DFT results

DFT (r2SCAN) predicts that an O atom (bonded to 1 Ga and 3 Zn; 3.21 Å from the defect) at an O vacancy (charge 0; the missing O was bonded to 1 In, 1 Ga and 2 Zn; nearest metals In at 1.5 Å, Ga at 1.8 Å, Zn at 2.2 Å, Zn at 2.7 Å and Ga at 3.5 Å) in a-InGaZnO4 (cooling rate 3 K/ps) (remark: not checked against measurements; a learned potential made the glass; includes a lasting rearrangement of the glass; with the core hole its sign may differ) has an initial-state O 1s core-level binding energy shift relative to the O average in the defect-free film of -0.09 eV and an initial-state contribution to the O 1s binding energy shift, referenced to the same atom with no defect present of 0.04 eV. DFT (r2SCAN) gives an O atom (bonded to 4 In; 3.11 Å from the defect) at interstitial H (charge -1; as a hydroxyl; nearest metals In at 2.7 Å, In at 2.7 Å, In at 2.8 Å, In at 3.0 Å and In at 3.1 Å) in amorphous-phase In2O3 (remark: not checked against measurements; a learned potential made the glass; it may ionize in a larger cell; metals trap two of the electrons, and in HSE06 such forms are almost never as stable as charge +1; without the cell's charged background, about 0.2 eV higher per unit of positive charge; with the core hole its sign may differ) an initial-state O 1s core-level binding energy shift relative to the O average in the defect-free film of -0.08 eV and an initial-state contribution to the O 1s binding energy shift, referenced to the same atom with no defect present of -0.04 eV.